Calculated properties

HSE06 (partly with r2SCAN force constants) + T-matrix and Boltzmann transport run on wurtzite ZnO [P63mc], As on Zn's site, charge +3, no free-carrier scattering, 1e20 defects/cm³ (remark: the same calculation in r2SCAN missed its lab check on dopants that give free carriers; the defect's scattering is probably a little low; the longest shear waves are probably too slow) finished: avg. phonon-defect scattering rate (ΔIFC only, f = 0.5 THz) = 0.051 ns⁻¹, avg. phonon-defect scattering rate (ΔIFC only, f = 1 THz) = 0.85 ns⁻¹
HSE06 (partly with r2SCAN force constants) + T-matrix and Boltzmann transport run on corundum (alumina), Cu_Al, 1×10²⁰ cm⁻³ defects in the -2 charge state, Cu displaced from the lattice site on relaxation, without phonon–carrier scattering (remark: the same calculation in r2SCAN missed its lab check on dopants that give free carriers; the defect's scattering is probably a little low) finished: avg. phonon-defect scattering rate (ΔIFC only, f = 2 THz) = 0.80 ns⁻¹, avg. phonon-defect scattering rate (ΔIFC only, f = 3 THz) = 4.6 ns⁻¹, avg. phonon-defect scattering rate (ΔIFC only, f = 4 THz) = 98 ns⁻¹, avg. phonon-defect scattering rate (ΔIFC only, f = 6 THz) = 130 ns⁻¹, avg. phonon-defect scattering rate (ΔIFC only, f = 8 THz) = 160 ns⁻¹, avg. phonon-defect scattering rate (ΔIFC only, f = 12 THz) = 180 ns⁻¹